DFT results

Calculations on Sn5SiN8 (space group Pm) with r2SCAN yield a ΔE_mix vs. P63/m Si₃N₄ and P63/m Sn₃N₄ of 79.42 meV atom⁻¹.